First-principles data

compound; space group; system; theory; remark; result; experimental value
FeB-type TiSi; Pnma; +0.5% biaxial strain in the (001) plane; PBEsol; -; ρ(300 K) 20.1 μΩ-cm; unstrained TiSi (orthorhombic, Pnma): resistivity 63 μΩ cm
ReFeNb10; I4/mmm; -; LDA; -; calculated bandgap 0.00 eV; -
Hg2CdMgSe4; I-42m; +1.6% uniaxial strain along [100]; evGW0@r²SCAN; -; calculated Eg^dir 0.956 eV; -
GeBi4Te7; P-3m1; -3% biaxial strain in the (0001) plane, other dimensions held; r²SCAN+rVV10; -; softest optical mode frequency at q = 0 (negative if unstable) 17.34 cm⁻¹; -
NiAs-type SnCu; P63/mmc; -; PBEsol; -; "density of states within about 0.2 eV of the Fermi energy 0.313 states/eV per atom; average vF 11.34 10⁵ m/s; polycrystalline shear modulus in the Voigt-Reuss-Hill approximation 39.09 GPa; E_VRH 102.7 GPa; elastic constant C11 131.3 GPa; elastic constant C12 83.04 GPa"; -
TiYB4; Pmmm; 1 + 1 superlattice; PBEsol+DMFT; -; "maximum dynamically screened moment of a d shell in the paramagnetic state 0.084 Bohr magnetons; max. instantaneous d moment 1.532 Bohr magnetons; m*/m_band 1.065"; -
CuPt6Mg; Fm-3m; -; LDA; -; mean atomic volume 14.3 Å^3/atom; -
TiAuZn2; P4/mmm; -; BLYP; -; enthalpy of formation -0.29 eV per atom; -
Rb2H2Se; C2/c; on the lattice of Rb2H2Te; DD-RSH-CAM; -; calculated Eg^dir 4.838 eV; -
Sc2CuAuO4; P-6m2; at 4 GPa; r²SCAN; without LO-TO splitting; highest phonon wavenumber at q = 0 (without LO–TO splitting) 749 cm⁻¹; -
CdKAs; P4/nmm; -; LDA; doubtful: the gap is so narrow that the bands may be crossed or inverted; calculated bandgap 0.08 eV; -
YNiGe2; Amm2; -; r²SCAN; -; enthalpy of formation -0.42 eV per atom; -
AlGe; Cm; -; LAK; -; "density of states within about 0.2 eV of the Fermi energy 0.188 states/eV per atom; average vF 11.21 10⁵ m/s"; -
Mg4TeSe3; Pm-3m; -; PBEsol; -; optical anisotropy Δn (ne − no) 0.000; -
AlB2N2P; I-4m2; +3% uniaxial strain along [001], other dimensions held; PBEsol; -; calculated Eg^dir 1.098 eV; -
VHfGe2; Imm2; -; PBEsol; -; calculated bandgap 0.00 eV; -